PBEsol on HSE06 geometries run on Si(001)/SiO₂/HfO₂ stack, O vacancy (charge 0; 1.6 Å into the amorphous HfO2 from the SiO2/HfO2 interface nearest the channel's upper face; nearest its centre are O at 1.4 Å, O at 1.6 Å and Hf at 2.0 Å) in a stack (remark: atoms' shifts narrowly missed their lab check; one small model of the interface; atoms move off their sites; the defect has rebonded away from its first site) finished: initial-state Hf 4f BE with the defect minus that without it, for one atom 3.3 Å from the defect center = -0.22 eV, initial-state Hf 4f BE with the defect minus that without it, for one atom 3.4 Å from the defect center = -0.24 eV, defect-induced O 1s core-level binding energy shift (initial-state approximation, mean of 2 atoms at 3.4 Å from the defect centre) = -0.30 eV, initial-state O 1s BE with the defect minus that without it, for one atom 3.5 Å from the defect center = -0.03 eV